WC run on PtNi3GeSi3 in No. 6, palladium dopant on a nickel site (PdNi) (next to 2 Ge, 4 Ni and 4 Si), 8.33% Pd finished: density of states N(E) averaged over approximately EF ± 0.4 eV = 0.298 states/eV per atom